Computed values

We ran LDA (VWN) on IrSn (Pm-3m) and found that its calculated band gap is 0.00 eV. When AsAuSe2Y4 (P2/m) is calculated with r2SCAN, the calculated band gap is 0.00 eV. We ran r2SCAN+SOC on BiNSc3 (Pm-3m) (at the lattice parameters of Sc3InN) and found that its calculated band gap is 0.00 eV. When BaCo2Si (P6_3/mmc) (-1.2% (0001) biaxial strain) is calculated with HSE12, the calculated band gap is 0.00 eV. When Mn2S6Ti (P-3m1) is calculated with PBEsol+DMFT, the calculated band gap is 0.00 eV. We ran LDA on AlCa2NbO6 (Fm-3m) (at the lattice parameters of Sr2AlNbO6) and found that its calculated band gap is 3.04 eV. We ran HSE06 on CaCu2O3 (Pmmn) (uniaxial [100] strain of -3%) and found that its calculated band gap is 0.00 eV. We ran HSE06 on ordered Ta0.25Nb0.75O2F (Pmm2) and found that its calculated band gap is 3.48 eV. We ran mBEEF on Pb2Po2S3Sb2 (P-3m1) (remark: doubtful: the gap is so narrow that the bands may be crossed or inverted) and found that its calculated band gap is 0.14 eV. When PdSe (Fm-3m) is calculated with HSE06, the calculated band gap is 0.00 eV. When PdSe (P42/m) is measured, the band gap is 0.2 eV (thermal gap). We ran r2SCAN on MoNiCuAl (P4mm) (-2% biaxial strain in the (100) plane) and found that its calculated band gap is 0.00 eV. When AuIn2 (Fm-3m) (uniaxial [111] strain of +1.5%) is calculated with HISS, the calculated band gap is 0.00 eV. In experiments on unstrained AuIn2 (Fm-3m), the band gap is 0 eV (a metal, no gap).